DFT results

| crystal | space group | case | theory | remark | result |
|---|---|---|---|---|---|
| baddeleyite (zirconia) | - | Ca_Zr–H_i center, charge 0, spin 1/2, about C1 symmetry, nucleus: Zr with 7 O at 2.07 to 2.23 Å, 3.56 Å from the atom with the most spin, mean of 2 alike | HSE06 | this charge is never the stable one; the isotropic part is numerically unsure by about 3 MHz; the isotropic part lacks core polarization | ⁹¹Zr Fermi contact term A_iso 4.18 MHz |
| hexagonal lanthanum oxide | P-3m1, trigonal | C_O, net spin 1 μB at charge +3 and 2 μB at charge +2, in a metastable form at charge +3 | r²SCAN | one charge is never the lowest (negative U); the host also self-traps holes; such barriers missed their lab check, and real ones can be far lower | Eb (Marcus), hole capture, q = +2 0.01 eV |
| substrate-free ZrO2 film 6 cation layers thick, cut parallel to the (111) plane of the monoclinic P21/c crystal | - | bare, doped with 2 Y for Zr and 1 O vacancy per 49 Å² cell, dopants in the second cation layer | LDA on r2SCAN+rVV10 geometries | the same calculation in r2SCAN+rVV10 missed its lab check | segregation energy relative to the middle of the film (negative = favorable) -0.538 eV per Y |
| acidic hydrolysis of Si(OH)3-F with H3O⁺ in aqueous solution (Si–F bond scission) | - | 4 further explicit waters, etchant at 1 mol/L, associative path | ωB97M-V/C-PCM//B3LYP-D4 | this method missed its lab check; probably too high, as the hydronium must stay beside the bond | Gibbs free energy of the reactant complex relative to the separated reactants at 25 °C 26.3 kJ mol⁻¹; ΔG‡(TS1) vs. separated reactants (Si–O formation, 25 °C) 49.9 kJ mol⁻¹; Gibbs free energy change for forming the intermediate adduct from the separated reactants at 25 °C 49.5 kJ mol⁻¹; G_rel of the second TS (Si–F bond rupture with 3 H transfers, 25 °C, isolated reactants = 0) 104.0 kJ mol⁻¹; free energy of the product complex with respect to the isolated reactants at 25 °C 59.9 kJ mol⁻¹ |
| the reaction TaF5* → TaF4* + F* on Si-terminated TaSi2(10-12) precovered with 6.5 I per nm² | - | 1.53 nm² cell | harmonic transition-state theory on rev-vdW-DF2 | this method missed its lab check on clean surfaces' barriers; the surface itself rearranges; an adsorbed state may be short-lived; the search may have missed a lower arrangement of the layer; may be too fast, as any rise to the separated fragments isn't counted | log10(kf/s⁻¹) at 200 °C -4.0; log10(kf/s⁻¹) at 300 °C -1.2; log10(kf/s⁻¹) at 400 °C 0.7 |
| β-silicon carbide | - | B_C–B_Si center, 3C polytype, charge -1, spin 1/2, about C3v symmetry, nucleus: C with 4 Si at 1.88 to 1.92 Å, 3.15 Å from the atom with the most spin, mean of 3 alike | HSE06 | - | ¹³C isotropic hyperfine parameter a_iso 11.8 MHz; ¹³C anisotropic hyperfine parameter b (A∥ = a + 2b) 3.06 MHz; net spin within the atom's Voronoi cell 0.028 electrons; s-orbital spin population in the atom's PAW sphere 0.002 electrons; site-projected net spin of p character (PAW sphere) 0.016 electrons |
| ordered Mg0.125Zn0.875Se | F-43m, cubic | Zr_Zn, an ordered alloy, on the 4b site with 4 Se neighbours at a mean 2.47 Å | r2SCAN with HSE06 band edges | such peaks were too low in GaN | Eem (radiative h⁺ capture, initial charge +1) 1.07 eV |
| gas-phase dissociation NiCl2(tmeda)⁻ (rearranged) → NiCl(tmeda) + Cl⁻ | - | tmeda: tetramethylethylenediamine | ωB97M-V//ωB97X-D3(BJ) | not checked against measurements | energy of dissociation at 0 K 1.13 eV |
| Pca2_1 Hf0.5Zr0.5O2(111) ferroelectric capacitor with Rh(111) electrodes under short-circuit boundary conditions | - | 6 cation planes thick, ordered alloy, fcc Rh strained to fit the film, abrupt single-domain model, polarization counted from cubic fluorite, with 1/2 H added for each outermost cation at its top interface, polarized toward the top interface, at the interface that the polarization points toward | r2SCAN+rVV10 | not checked against measurements | height of the film's outermost O atom relative to its last cation plane 0.81 angstrom |
| diamond(100)-(2×1), with one H on each dimer atom, after replacing 1.0 H per nm² by Cl | - | 1.01 nm² cell | r2SCAN+rVV10 | from a provisional projection | mean ICOHP per Cl–C bond, added Cl with 1 C neighbours -7.57 eV; mean ICOBI per Cl–C bond, added Cl with 1 C neighbors 0.92 |
| fluorinated wurtzite ZnO(10-10), with 11.9 F per nm² | - | ligand transfer F* + CH3COOH → CH3COO* + HF, which hands CH3COO to a top Zn atom (originally bonded to 4 F and 1 O), 1.34 nm² cell | transition-state theory on RPBE//r2SCAN+rVV10 | r2SCAN+rVV10 missed its lab check on barriers; a lower path may exist; the surface is metastable, as it has a lower form | log10 of the rate per vacant site in s⁻¹ for barrier crossing from the gas phase, 1 Torr and 250 °C -5.3; log10 of the rate per vacant site in s⁻¹ for barrier crossing from the gas phase, 1 Torr and 350 °C -4.5 |
| bare Ru(0001) | - | band of the skeletal bend at N bonded to two C and two Ru (mixed with the rock of CH3 bonded to N; the higher in wavenumber of 2 such; one mode per cell) at the reacting site before the step SiMe3* → SiMe2* + Me* (earlier: SiMe3(NMe2) dissociates at its bond to NMe2), 1.0 nm² cell | rev-vdW-DF2 | such values missed their lab check in r2SCAN+rVV10 | harmonic vibrational frequency 500 cm-1 |
| reaction Al(C2H5)2(acac)* → Al(C2H5)2* + acac* on Al/Cu-terminated θ-CuAl2(101) | - | acac: acetylacetonate | rev-vdW-DF2 | this method missed its lab check; the barrier may be far too high, as the path may not begin at the reactant's lowest pose; DFT didn't follow the whole path | barrier height from the adsorbed reactant to the transition state 0.76 eV; apparent activation energy relative to the gas-phase reactant -0.47 eV |
| a-InGaZnO4 terminated by OH at an areal density of 6.9 nm⁻² | - | band of the bend of OH bonded to Ga and In (the lower in wavenumber of 2 such; one mode per cell) at the reacting site after the step O-H* + O-MoO2Cl* → (O)2MoO2* + HCl (earlier: MoO2Cl2 binds at O-H and loses Cl as HCl), 1.2 nm² cell | PBEsol | not checked against measurements; one small patch, and a learned potential made the glass; the product may have lower forms; rough, from few k-points | IIR per cell (in-plane, x + y) 180 km/mol |
| unsupported 8-cation-layer Hf0.5Zr0.5O2 (100) slab cleaved from the tetragonal P42/nmc phase | - | indexed on a 3.6 × 3.6 × 5.2 Å cell, Hf and Zr in alternate planes, with 1 HCl taken up on each face per 37 Å² cell | r2SCAN on r2SCAN+rVV10 geometries | not checked against measurements | specific surface energy (mean of both faces, relative to the crystal and free HCl at 0 K) 0.51 J/m²; formation energy relative to monoclinic P21/c bulk and gas-phase HCl at 0 K 262.5 meV per cation; bulk energy difference ΔE, parent phase minus monoclinic (P21/c) phase 113.7 meV per cation |
| clean Si(001)-2×1, strained by −1.5% in its plane | - | neutral N atom on Si's site, 2.29 nm² cell | RPBE//r2SCAN+rVV10 | r2SCAN+rVV10 missed its lab check; includes a rearrangement of the surface | surface-layer segregation energy, referenced to the ninth layer, negative if favourable -2.06 eV; third-layer segregation energy between the dimer rows, referenced to the ninth layer, negative if favourable 0.00 eV; ΔE_seg (L9 → L3, sub-dimer-row site), <0 favourable -1.28 eV; ΔE_seg (L9 → L4, trough site between dimer rows), <0 favourable -0.04 eV; ΔE(9→4) under a dimer row, negative when favorable -1.35 eV; segregation energy from layer 9 to layer 6, negative if favorable -0.05 eV |